ScCu2Bi2O4S2 (I4/mmm)
functional: r²SCAN+rVV10
reflectance (450 nm): 22 %
reflectance (550 nm): 25 %
reflectance (633 nm): 21 %
reflectance (650 nm): 20 %

AgFeY3 (P21/m)
functional: r2SCAN
plasma frequency: 1.40 eV
rms Fermi velocity: 1.77 ×10⁵ m/s
resistivity times mean free path: 49.2 ×10⁻¹⁶ Ω m²
lowest plasma frequency: 0.96 eV
highest plasma frequency: 1.93 eV
resistivity times mean free path along best axis: 29.8 ×10⁻¹⁶ Ω m²